Calculated properties

CoPt3Ni2 [Cmmm], (010) surface, 5.7 Å film by GGA-PBEsol → net magnetic moment μ 0.78 μB/atom
SrCaInN [Cmcm] by HSE → average DOS within approximately ±0.4 eV of the Fermi level 0.221 states/eV per atom
Mn$_2$Sn$_3$O$_8$(100) surface [C2/m], 10.0 Å thick layer by HSE12s → net magnetic moment μ 0.77 μB/atom
BiAlO$_3$(001) surface [Pcca], 9.8 Å thick layer by HISS+SOC → calculated direct gap E$_g$,dir 3.157 eV
Hf3Ir5B2 [P4/mbm], Co substituting for Ir (4-fold site), 1 in 20 by LDA → average DOS within approximately ±0.4 eV of the Fermi level 0.342 states/eV per atom
Pt5Pd2Zn [Pbam], Mn substituting for Pt (site 3 of 3), 10% Mn by HSE (remark: doubtful: the cells may be in different spin or electronic states, so their differences needn't come from the stated change) → average DOS within approximately ±0.4 eV of the Fermi level 0.544 states/eV per atom
TaRhCu$_2$Ni$_2$ [Imm2] by GGA-PBEsol → cell volume per atom 12.1 Å3/atom
Ni2PtF8 [C2/m], (001) surface, 12.5 Å film by r²SCAN (remark: not the ground state) → conduction band minimum below the vacuum level 5.59 eV
Mg$_2$Cd$_4$S$_3$Se$_3$ [P2/m], neutral magnesium monovacancy, supercell size: 24 atoms, reference: pure elements by SevenNet-l3i5 (machine-learned potential) → E$_{form}$ 3.51 eV
MgY2Te4 [C2/m] by GGA-PBEsol (remark: without LO-TO splitting) → maximum zone-center phonon frequency (no LO-TO splitting) 240 cm-1
Cu3Au-type Pt$_3$In by vdW-DF3-opt2 → average DOS within approximately ±0.4 eV of the Fermi level 0.712 states/eV per atom
Cs$_2$InBr$_3$Cl$_2$ [Cm] by GGA-PBEsol → transverse sound velocity v$_t$ of the polycrystalline aggregate 0.935 km/s, Debye temperature from elastic constants 92.92 K